First-principles data

compound, space group, theory, remark, formation enthalpy [eV atom⁻¹]
orthorhombic GeSc₂SeTe₃, "Imm2, no. 44", PET-OMAD-S (machine-learned potential), -, -0.90
orthorhombic InAlN₂, "Pmn2₁, no. 31", DFT (LDA), doubtful: it includes the strain energy of another functional's geometry, -0.91
Pb2Sn4S3Se3, Pm, DFT-PBEsol, doubtful: it includes the strain energy of another functional's geometry, -0.46
orthorhombic In₄PSb₃, "Pmm2, no. 25", PW91, doubtful: it includes the strain energy of another functional's geometry, -0.12